DFT results

Q: What does r²SCAN+rVV10 give for trigonal HgSnSe2 in P3m1, trigonal?
A: The ρ is 6.99 g cm⁻³, the energy relative to the most stable decomposition products is 61 meV atom⁻¹ and the atomization energy per atom is 2.69 eV atom⁻¹.

Task: estimate the r²SCAN+rVV10 result for orthorhombic Mo4C15O4N3Cl8 in Amm2, orthorhombic.
Answer: ρ 3.34 g cm⁻³, energy relative to the most stable decomposition products 99 meV atom⁻¹, atomization energy per atom 5.81 eV atom⁻¹ and total DOS at the Fermi energy 0.24 per eV per atom

Q: What does r²SCAN+rVV10 give for cubic CsTl3Br4 in Pm-3m, cubic?
A: The ρ is 5.71 g cm⁻³, the energy relative to the most stable decomposition products is 60 meV atom⁻¹ and the atomization energy per atom is 2.89 eV atom⁻¹.

Q: What does r²SCAN+U give for monoclinic NiAlO2 in P2_1/m, monoclinic?
A: The ρ is 4.94 g cm⁻³ and the energy relative to the most stable decomposition products is 233 meV atom⁻¹.

Task: estimate the r²SCAN result for hexagonal Zr5Sb3 in P6_3/mcm, hexagonal.
Answer: ρ 7.55 g cm⁻³, energy relative to the most stable decomposition products 21 meV atom⁻¹, atomization energy per atom 5.28 eV atom⁻¹ and total DOS at the Fermi energy 0.69 per eV per atom

Task: estimate the r²SCAN result for rhombohedral LiMoN2 in R3m, rhombohedral.
Answer: ρ 5.65 g cm⁻³, atomization energy per atom 4.82 eV atom⁻¹ and total DOS at the Fermi energy 0.603 per eV per atom

Task: estimate the r²SCAN result for Ir2SnGe in Pmmn.
Answer: ρ 13.62 g cm⁻³, energy relative to the most stable decomposition products 7 meV atom⁻¹, atomization energy per atom 5.63 eV atom⁻¹ and total DOS at the Fermi energy 0.29 per eV per atom

Task: estimate the r²SCAN result for hexagonal ordered CoFe2Te0.5Se2.5 in P-6m2, hexagonal.
Answer: ρ 6.84 g cm⁻³, energy relative to the most stable decomposition products 153 meV atom⁻¹, atomization energy per atom 3.79 eV atom⁻¹ and total DOS at the Fermi energy 0.48 per eV per atom

Q: What does r²SCAN give for tetragonal In2SiTe in I-42d, tetragonal?
A: The ρ is 5.01 g cm⁻³, the energy relative to the most stable decomposition products is 66 meV atom⁻¹ and the atomization energy per atom is 3.11 eV atom⁻¹.

Task: estimate the r²SCAN result for monoclinic Se8S in C2, monoclinic.
Answer: ρ 4.22 g cm⁻³, energy relative to the most stable decomposition products 12 meV atom⁻¹ and atomization energy per atom 2.56 eV atom⁻¹

Task: estimate the r²SCAN result for Hf4NH5 in R3m.
Answer: ρ 12.23 g cm⁻³, energy relative to the most stable decomposition products 19 meV atom⁻¹, atomization energy per atom 4.99 eV atom⁻¹ and total DOS at the Fermi energy 0.24 per eV per atom

Q: What does r²SCAN give for orthorhombic Sb2As2Te9 in C222_1, orthorhombic (spin polarisation off)?
A: The ρ is 5.79 g cm⁻³ and the atomization energy per atom is 2.42 eV atom⁻¹.

Q: What does r²SCAN+rVV10 give for hexagonal CuPS in P6_1, hexagonal?
A: The ρ is 4.12 g cm⁻³, the energy relative to the most stable decomposition products is 32 meV atom⁻¹ and the atomization energy per atom is 3.85 eV atom⁻¹.

Task: estimate the r²SCAN result for rhombohedral GaCr12N6 in R-3, rhombohedral (spin polarisation off).
Answer: ρ 7.11 g cm⁻³, atomization energy per atom 4.04 eV atom⁻¹ and total DOS at the Fermi energy 0.857 per eV per atom

Task: estimate the r²SCAN result for tetragonal Ir2CoGa in I4/mmm, tetragonal (spin polarisation off).
Answer: ρ 16.27 g cm⁻³, atomization energy per atom 5.53 eV atom⁻¹ and total DOS at the Fermi energy 0.886 per eV per atom

Task: estimate the r²SCAN+rVV10 result for hexagonal Ni2SbTe2 in P6_3/mmc, hexagonal.
Answer: ρ 7.88 g cm⁻³, energy relative to the most stable decomposition products -29 meV atom⁻¹, atomization energy per atom 3.81 eV atom⁻¹ and total DOS at the Fermi energy 0.43 per eV per atom

Task: estimate the r²SCAN+rVV10 result for tetragonal Hg2SiTe4 in I-4, tetragonal.
Answer: ρ 6.95 g cm⁻³, energy relative to the most stable decomposition products -20 meV atom⁻¹ and atomization energy per atom 2.48 eV atom⁻¹

Q: What does r²SCAN+rVV10 give for AcOI in Imm2?
A: The ρ is 7.21 g cm⁻³ and the atomization energy per atom is 5.73 eV atom⁻¹.

Q: What does r²SCAN give for rhombohedral Ca2Nd2O3N in R-3m, rhombohedral?
A: The ρ is 5.87 g cm⁻³, the energy relative to the most stable decomposition products is 23 meV atom⁻¹ and the total DOS at the Fermi energy is 0.11 per eV per atom.

Q: What does r²SCAN give for trigonal HfTa4MoAs6 in P3m1, trigonal?
A: The ρ is 11.45 g cm⁻³, the energy relative to the most stable decomposition products is 31 meV atom⁻¹, the atomization energy per atom is 5.72 eV atom⁻¹ and the total DOS at the Fermi energy is 0.20 per eV per atom.

Task: estimate the r²SCAN+rVV10 result for rhombohedral ordered SiAs0.5P0.5 in R3m, rhombohedral.
Answer: ρ 3.11 g cm⁻³, energy relative to the most stable decomposition products 20 meV atom⁻¹ and atomization energy per atom 4.18 eV atom⁻¹

Q: What does r²SCAN give for MgBeSiO(BO3)2 in R3?
A: The ρ is 2.52 g cm⁻³ and the atomization energy per atom is 6.32 eV atom⁻¹.

Q: What does r²SCAN give for orthorhombic Y2HfN3 in Immm, orthorhombic?
A: The ρ is 8.22 g cm⁻³, the energy relative to the most stable decomposition products is 22 meV atom⁻¹, the atomization energy per atom is 6.79 eV atom⁻¹ and the total DOS at the Fermi energy is 0.18 per eV per atom.

Q: What does r²SCAN give for orthorhombic OsGaAl in Fdd2, orthorhombic?
A: The ρ is 11.41 g cm⁻³, the energy relative to the most stable decomposition products is 20 meV atom⁻¹ and the atomization energy per atom is 5.28 eV atom⁻¹.